First-principles data

With r²SCAN+rVV10, we obtain for the (211) face of cubic AgPbBi3Te3 (silver lead bismuth telluride) (Pm-3m) (remark: perhaps lowered by a distortion) a surface energy σ of 0.39 J m⁻².
With DFT (r2SCAN), we obtain for the (010) surface of Zn2HfTiN4 (Pc) a surface energy σ of 1.46 J m⁻².
Calculations on tetragonal Hg2SiP2S (110) (I-4m2) with DFT (r2SCAN) yield a surface energy σ of 0.25 J m⁻².
With r²SCAN+rVV10, we obtain for the (010) surface of As2O2S (P1) a surface energy σ of 0.10 J m⁻².
Calculations on the (100) surface of chalcopyrite ZnGeAs2 (I-42d) with r²SCAN+rVV10 yield a surface energy σ of 0.94 J m⁻².
Calculations on orthorhombic HgGa2GeP4 (230) (Pmn21) with DFT (r2SCAN) yield a surface energy σ of 0.62 J m⁻².
With DFT (r2SCAN), we obtain for the (013) face of monoclinic Ni8BeGe3 (nickel beryllium germanide) (Pm) (spin polarisation off) a surface energy σ of 1.77 J m⁻².
With DFT-PBEsol, we obtain for rhombohedral Nb-Ru-Rh-Ga compound NbRu3RhGa3 (21-31) (R-3m) a surface energy σ of 2.41 J m⁻².
Calculations on the (211) surface of Ga3GeO6 (Ia-3) with DFT (r2SCAN) (remark: perhaps lowered by a distortion) yield a surface energy σ of 0.09 J m⁻².
With DFT (r2SCAN), we obtain for the (010) face of monoclinic TmYO2(O2) (Cm) a surface energy σ of 1.54 J m⁻².
Calculations on hexagonal Nb4As3Se (10-12) (P-6m2) with DFT-PBEsol yield a surface energy σ of 2.00 J m⁻².
Calculations on the (-111) surface of CuGaGeSiAs2P2 (P1) with DFT (r2SCAN) (remark: may be polar) yield a surface energy σ of 1.02 J m⁻².